[r2SCAN] monoclinic IrSc2Si [P21/m]: E_form = -0.9 eV/atom
[r2SCAN+rVV10] monoclinic Nb2GaTe4 [C2/m]: reflectance (λ = 450 nm) = 43 %, reflectance (λ = 550 nm) = 42 %, reflectance (λ = 633 nm) = 40 %, reflectance (λ = 650 nm) = 39 %
[r2SCAN] trigonal VBaSbO6 [P-31c]: K_0 = 98 GPa
[r2SCAN+U] monoclinic V2AuO6 [C2/c]: volume = 14 A^3/atom